Crystal; Symmetry; Case; Theory; Remark; Result
orthorhombic iron diselenide; -; N incorporated on the Se sublattice; r²SCAN with HSE06 band edges; further charges may be stable; "trap level Et − Ev (1+/0) 0.67 eV; trap depth Ec − Et (1+/0) 0.92 eV; trap level Et − Ev (0/1−) 0.94 eV; trap depth Ec − Et (0/1−) 0.65 eV"
SrCuSbOSe2; P21/m; N incorporated on the O sublattice; DFT-HSE06; -; "trap level Et − Ev (0/1−) 0.06 eV; trap depth Ec − Et (0/1−) 1.81 eV"
zinc blende GeSi; -; N incorporated on the Ge sublattice; r²SCAN with HSE06 band edges; -; "trap level Et − Ev (0/1−) 0.62 eV; trap depth Ec − Et (0/1−) 0.48 eV"
wurtzite zinc(II) oxide; -; vacancy–Sn defect pair (Vac_{Zn}–Sn_{Zn}); PBE0; -; "trap level Et − Ev (2+/1+) 0.44 eV; trap level Et − Ev (1+/0) 0.85 eV"
Ba2Ge; Pnma; N incorporated on the Ge sublattice; DD-RSH-CAM; further charges may be stable; "trap level Et − Ev (1+/0) 0.19 eV; trap depth Ec − Et (1+/0) 0.00 eV"
Ba2OTe; P4/nmm; interstitial Te; r²SCAN+rVV10 with HSE06 band edges; -; "trap level Et − Ev (2+/1+) 0.40 eV; trap depth Ec − Et (2+/1+) 2.21 eV; trap level Et − Ev (1+/0) 0.63 eV; trap depth Ec − Et (1+/0) 1.98 eV; trap level Et − Ev (0/1−) 2.30 eV; trap depth Ec − Et (0/1−) 0.31 eV"
spinel zinc aluminum sulfide; -; S vacancy defect; DFT-HSE06; further charges may be stable; "trap level Et − Ev (2+/0) 2.13 eV; trap depth Ec − Et (2+/0) 1.30 eV"
wurtz-stannite Ag2ZnSiS4; -; Al incorporated on the Zn sublattice; DFT-HSE06; -; "trap level Et − Ev (1+/0) 2.50 eV; trap depth Ec − Et (1+/0) 0.04 eV"
Tm4O4(BO3)Cl; P21/c; S incorporated on the Cl sublattice; DFT-HSE06; "further charges may be stable; 4f levels left out"; "trap level Et − Ev (3+/1+) 1.14 eV; trap depth Ec − Et (3+/1+) 5.39 eV; trap level Et − Ev (1+/0) 1.91 eV; trap depth Ec − Et (1+/0) 4.62 eV; trap level Et − Ev (0/1−) 2.04 eV; trap depth Ec − Et (0/1−) 4.49 eV"
monoclinic gallia; -; P in an interstitial position; DFT-HSE06; -; "trap level Et − Ev (5+/3+) 2.65 eV; trap depth Ec − Et (5+/3+) 1.56 eV"
Na2HgO2; I4/mmm; N incorporated on the O sublattice; DFT-HSE06; -; "trap level Et − Ev (2+/1+) 0.65 eV; trap depth Ec − Et (2+/1+) 2.30 eV; trap level Et − Ev (1+/0) 1.00 eV; trap depth Ec − Et (1+/0) 1.96 eV; trap level Et − Ev (0/1−) 2.52 eV; trap depth Ec − Et (0/1−) 0.44 eV"
stibnite-type BiSbSe3; -; Sb vacancy defect; r²SCAN+rVV10 with HSE06 band edges; further charges may be stable; "trap level Et − Ev (1+/3−) 0.66 eV; trap depth Ec − Et (1+/3−) 0.68 eV"
monoclinic hafnium dioxide; P21/c; Sr–Lu defect pair (Sr_{Hf}–Lu_{Hf}); DFT-HSE06; "the host may rearrange around Lu_Hf–Sr_Hf(0); the host may rearrange around Lu_Hf–Sr_Hf(-1)"; "trap level Et − Ev (0/1−) 0.81 eV; trap depth Ec − Et (0/1−) 4.87 eV"
CuBSe2; Pna21; Br incorporated on the Se sublattice, Wyckoff position 4a (0.06, 0.6, 0.66); r²SCAN with HSE06 band edges; -; "trap level Et − Ev (1+/0) 1.36 eV; trap depth Ec − Et (1+/0) 1.25 eV; trap level Et − Ev (0/1−) 1.88 eV; trap depth Ec − Et (0/1−) 0.73 eV"
MgZn2(AsO4)2; P21/c; Zn vacancy defect; DFT-HSE06; further charges may be stable; "trap level Et − Ev (2+/1+) 0.95 eV; trap depth Ec − Et (2+/1+) 3.94 eV; trap level Et − Ev (1+/0) 1.07 eV; trap depth Ec − Et (1+/0) 3.82 eV; trap level Et − Ev (0/2−) 1.89 eV; trap depth Ec − Et (0/2−) 3.00 eV"
MgGaF5; C2221; Mg self-interstitial; DFT-HSE06; further charges may be stable; "trap level Et − Ev (2+/1+) 6.88 eV; trap depth Ec − Et (2+/1+) 1.45 eV"